Calculated properties

## Zr2Pt2Ga [C2/c]
r2SCAN meta-GGA results
σ_abs/V for a small spherical nanoparticle in water at λ = 400–700 nm: 15 μm²/μm³
σ_abs/V for a small spherical nanoparticle in water at λ = 700–1350 nm: 4.4 μm²/μm³

## intermetallic Ba4PdIn3 [Pmm2, orthorhombic]
r2SCAN meta-GGA results
plasma frequency: 1.90 eV
square root of the mean-square Fermi velocity: 2.47 ×10⁵ m/s
ρ_0 × λ: 37.8 ×10⁻¹⁶ Ω m²
minimum unscreened plasma frequency: 1.44 eV
max. plasma freq.: 2.16 eV
product of resistivity and electron mean free path along the most favourable axis: 30.0 ×10⁻¹⁶ Ω m²

## Pr2SiO4Te [P21/c]
r2SCAN meta-GGA results
c-axis hole mass m_h,c: 0.37 m0
effective mass of holes in the b direction: 1.1 m0

## LaTaN2S [P4mm, tetragonal]
r2SCAN meta-GGA results
electric field gradient V_zz at S: 4.55 ×10²¹ V/m²
quadrupole asymmetry parameter for sulfur: 0.00
size of the S NMR quadrupolar coupling C_Q: 7.63 MHz
highest nuclear quadrupole resonance frequency of sulfur: 3.82 MHz

## lanthanum rhodium tin phosphide LaRh2SnP [P4/nmm, tetragonal]
r2SCAN meta-GGA results
real part of the relative permittivity at 633 nm: 2.3
dielectric loss factor ε″ at 633 nm wavelength: 16

## ZnC2S2O6F6 [R-3, rhombohedral]
r2SCAN+rVV10 results
m_e* (∥ ab): 1.1 m0

## intermetallic Nb2RhIr3 [Cmmm, orthorhombic]
r2SCAN meta-GGA results
elastic stiffness C44: 96.6 GPa
elastic stiffness C55: 167 GPa
elastic stiffness C66: 200 GPa

## gold indium germanide Au8In2Ge [Immm, orthorhombic]
r2SCAN meta-GGA results
incompressibility: 115 GPa

## SrYSi4N7 [P6_3mc, hexagonal]
HSE06 hybrid DFT results
calculated minimum direct band gap: 4.32 eV
calculated E_gap with SO coupling: 4.16 eV

## intermetallic Sr2Pt2Ga3Sn [Cm, monoclinic]
r2SCAN meta-GGA results
elastic stiffness C11: 80.1 GPa
elastic stiffness C12: 39.9 GPa
elastic stiffness C13: 31.2 GPa
elastic stiffness C22: 141 GPa
elastic stiffness C23: 70.0 GPa
elastic stiffness C33: 102 GPa

## C8H4Cl2CuN2S4 [C2/m, monoclinic]
r2SCAN+rVV10 results
hydrogen 1s occupation number per atom: 0.6
occupied H 1s band center relative to the Fermi level: -7.48 eV
sulfur 3p occupation number per atom: 3.7
occupied S 3p band center relative to the Fermi level: -4.91 eV
chlorine 3p occupation number per atom: 5.6
occupied Cl 3p band center relative to the Fermi level: -3.08 eV

## intermetallic MgAgIn [P-6m2, hexagonal]
r2SCAN meta-GGA results
D(E_F): 0.28 per eV per atom

## rubidium potassium uranium oxide RbKUO4 [I4mm, tetragonal]
r2SCAN meta-GGA results
⟨V_Bader⟩(Rb): 25.6 Å³
⟨V_Bader⟩(K): 20.8 Å³
⟨V_Bader⟩(U): 14.2 Å³
⟨V_Bader⟩(O): 16.7 Å³

## Cu6AmO8Cl [Fm-3m, cubic]
r2SCAN+U results
D(E_F): 0.15 per eV per atom

## cesium beryllium fluoride CsBe2F5 [P4_132, cubic]
r2SCAN meta-GGA results
incompressibility: 25 GPa

## Y3Co2Cu [P4/mmm]
r2SCAN meta-GGA results
shear elastic modulus: 42.4 GPa
Young modulus: 107 GPa
negative ratio of transverse to axial strain: 0.26
ρ_calc: 6.21 g/cc
B: 74.4 GPa
A^U: 0.05

## intermetallic SrAu2In6 [P4/mmm, tetragonal]
r2SCAN meta-GGA results
lightness (L*): 92
color coordinate a*: 0.00
b* value: 1
CIELAB chroma C*: 1

## Mn3Pd2Au4 [P-1]
r2SCAN meta-GGA results
absolute local spin moment on Mn including SOC: 4.23 Bohr magnetons

## ScCl3 [R-3]
HSE06 hybrid DFT results
calculated minimum direct band gap: 5.37 eV
calculated E_gap with SO coupling: 5.14 eV

## intermetallic Pd3Zn3Al2 [P-62m, hexagonal]
r2SCAN meta-GGA results
unscreened plasma energy of the conduction electrons: 5.74 eV
minimum unscreened plasma energy over polarizations: 5.62 eV
lowest plasmon frequency: 14.70 eV
negative of the ratio of the real to the imaginary part of the permittivity at 633 nm: 0.47
solar absorptance of an opaque sample: 37 %
T_vis of a 10 nm film: 27 %

## intermetallic HfCoZn [Cmcm, orthorhombic]
r2SCAN meta-GGA results
plasma frequency: 4.55 eV
square root of the mean-square Fermi velocity: 5.06 ×10⁵ m/s
ρ_0 × λ: 12.9 ×10⁻¹⁶ Ω m²
minimum unscreened plasma frequency: 3.40 eV
max. plasma freq.: 5.55 eV
product of resistivity and electron mean free path along the most favourable axis: 9.38 ×10⁻¹⁶ Ω m²

## thallium magnesium uranium sulfide Tl3Mg2US6 [C2/m, monoclinic]
r2SCAN meta-GGA results
V/N: 24.0 Å³/atom

## ZnTeO4 [Pnc2, orthorhombic]
r2SCAN meta-GGA results
elastic stiffness C44: 134 GPa
elastic stiffness C55: 48.8 GPa
elastic stiffness C66: 75.5 GPa

## cerium palladium sulfide Ce2PdS4 [Fdd2, orthorhombic]
r2SCAN meta-GGA results
elastic stiffness C11: 108 GPa
elastic stiffness C12: 53.2 GPa
elastic stiffness C13: 44.7 GPa
elastic stiffness C22: 132 GPa
elastic stiffness C23: 46.9 GPa
elastic stiffness C33: 107 GPa